compound	theory	remark	result
amorphous HfO<sub>2</sub>-TiO<sub>2</sub>-La<sub>2</sub>O<sub>3</sub> (34.9 mol% TiO<sub>2</sub> and 5.8 mol% La<sub>2</sub>O<sub>3</sub>, balance HfO<sub>2</sub>)	r²SCAN with HSE06's shift	a learned potential made the glass	calculated band gap energy by the Tauc method 4.30 eV
amorphous Zn<sub>0.46</sub>In<sub>0.32</sub>Ga<sub>0.22</sub>O<sub>1.27</sub>	r²SCAN with HSE06's shift	a learned potential made the glass	refractive index (633 nm) 2.051
amorphous BaO-doped GeO<sub>2</sub> (10 mol% BaO)	r²SCAN+rVV10	a learned potential made the glass	density ρ 3.981 g/cm^3; modulus of elasticity in tension 46.9 GPa; cation coordination number (mean) 4.49; average distance between bonded atoms 1.951 Å; ΔE<sub>form</sub> -1.86 eV atom⁻¹
amorphous Si15Se50S35	r²SCAN with HSE06's shift	a learned potential made the glass	refractive index (1550 nm) 2.161
amorphous Ge27Se41Te20S12	r²SCAN with HSE06's shift	a learned potential made the glass; this method failed a lab check: Tauc gap, between like materials	calculated band gap energy by the Tauc method 1.25 eV
amorphous Al<sub>2</sub>O<sub>3</sub>-HfO<sub>2</sub>-La<sub>2</sub>O<sub>3</sub> (31.9 mol% HfO<sub>2</sub> and 4.2 mol% La<sub>2</sub>O<sub>3</sub>, balance Al<sub>2</sub>O<sub>3</sub>)	r²SCAN with HSE06's shift	a learned potential made the glass	calculated band gap energy by the Tauc method 6.02 eV; refractive index (633 nm) 1.785
amorphous Ge32Ga16Se52	r2SCAN meta-GGA	a learned potential made the glass	low-frequency dielectric constant 17.4
amorphous La<sub>2</sub>O<sub>3</sub>-TiO<sub>2</sub>-Nb<sub>2</sub>O<sub>5</sub> (38.2 mol% La<sub>2</sub>O<sub>3</sub> and 14.5 mol% Nb<sub>2</sub>O<sub>5</sub>, balance TiO<sub>2</sub>)	r2SCAN meta-GGA	a learned potential made the glass	low-frequency dielectric constant 23.6
amorphous SiO<sub>2</sub>-La<sub>2</sub>O<sub>3</sub>-TiO<sub>2</sub>-Al<sub>2</sub>O<sub>3</sub> (22.5 mol% TiO<sub>2</sub>, 12.4 mol% La<sub>2</sub>O<sub>3</sub> and 5.9 mol% Al<sub>2</sub>O<sub>3</sub>, balance SiO<sub>2</sub>)	r²SCAN+rVV10	a learned potential made the glass	density ρ 3.630 g/cm^3; modulus of elasticity in tension 79.7 GPa; cation coordination number (mean) 4.89; average distance between bonded atoms 1.972 Å; ΔE<sub>form</sub> -3.23 eV atom⁻¹
amorphous La<sub>2</sub>O<sub>3</sub>-HfO<sub>2</sub> (47.1 mol% La<sub>2</sub>O<sub>3</sub>, balance HfO<sub>2</sub>)	r²SCAN with HSE06's shift	a learned potential made the glass	calculated band gap energy by the Tauc method 5.24 eV; refractive index (633 nm) 2.071
glassy SiBMgOxNy (Si:B:Mg = 54:35:11, O:N = 50:50)	r²SCAN with HSE06's shift	a learned potential made the glass	calculated band gap energy by the Tauc method 5.01 eV; refractive index (633 nm) 1.734
amorphous HfO<sub>2</sub>-SiO<sub>2</sub>-Ta<sub>2</sub>O<sub>5</sub> (28.4 mol% SiO<sub>2</sub> and 5.3 mol% Ta<sub>2</sub>O<sub>5</sub>, balance HfO<sub>2</sub>)	r²SCAN with HSE06's shift	a learned potential made the glass	calculated band gap energy by the Tauc method 5.35 eV; refractive index (633 nm) 1.919
amorphous Si<sub>0.2</sub>B<sub>0.2</sub>C<sub>0.45</sub>N<sub>0.15</sub> (ρ = 2.854 g/cm³)	r2SCAN meta-GGA	a learned potential made the glass	low-frequency dielectric constant 11.3
amorphous Si0.95Ti0.05Ox	r²SCAN+rVV10	a learned potential made the glass	density ρ 2.240 g/cm^3; modulus of elasticity in tension 67.0 GPa; cation coordination number (mean) 4.03; average distance between bonded atoms 1.632 Å; ΔE<sub>form</sub> -2.99 eV atom⁻¹
amorphous Zr<sub>0.92</sub>La<sub>0.08</sub>O<sub>1.82</sub>N<sub>0.1</sub>	r²SCAN+rVV10	a learned potential made the glass	density ρ 5.569 g/cm^3; modulus of elasticity in tension 137 GPa; cation coordination number (mean) 6.48; average distance between bonded atoms 2.166 Å; ΔE<sub>form</sub> -3.57 eV atom⁻¹
amorphous Si30Te70	r²SCAN+rVV10	a learned potential made the glass	density ρ 4.460 g/cm^3; modulus of elasticity in tension 16.4 GPa; average atomic coordination 2.64; average distance between bonded atoms 2.562 Å; ΔE<sub>form</sub> 0.0212 eV atom⁻¹
amorphous Co<sub>53</sub>Ni<sub>24</sub>Y<sub>18</sub>Si<sub>5</sub>	r2SCAN meta-GGA	a learned potential made the glass	density ρ 7.373 g/cm^3; average atomic coordination 11.9; average distance between bonded atoms 2.684 Å; ΔE<sub>form</sub> -0.0823 eV atom⁻¹
amorphous Se<sub>91</sub>Ge<sub>9</sub>	r²SCAN with HSE06's shift	a learned potential made the glass	refractive index (1550 nm) 2.562
amorphous Sb24Si11.5Ga10S54.5	HSE06 hybrid DFT	a learned potential made the glass	calculated E<sub>g</sub> excluding tail states 2.27 eV
amorphous Ge26Ag10Se37Te27	r²SCAN with HSE06's shift	a learned potential made the glass	refractive index (1550 nm) 3.716
amorphous ZrO<sub>2</sub>-TiO<sub>2</sub>-WO<sub>3</sub> (33 mol% TiO<sub>2</sub> and 17 mol% WO<sub>3</sub>, balance ZrO<sub>2</sub>)	r2SCAN meta-GGA	a learned potential made the glass	low-frequency dielectric constant 24.0
amorphous Sb29Ge11Se35Te25	r2SCAN meta-GGA	a learned potential made the glass	low-frequency dielectric constant 35.9
amorphous Al<sub>0.78</sub>Y<sub>0.12</sub>B<sub>0.1</sub>O<sub>0.6</sub>N<sub>0.6</sub>	r²SCAN+rVV10	a learned potential made the glass	density ρ 3.307 g/cm^3; modulus of elasticity in tension 171 GPa; cation coordination number (mean) 4.24; average distance between bonded atoms 1.904 Å; ΔE<sub>form</sub> -2.25 eV atom⁻¹
glassy SiAlOxNy (Si:Al = 69:31, O:N = 52:48)	r2SCAN meta-GGA	a learned potential made the glass	low-frequency dielectric constant 7.53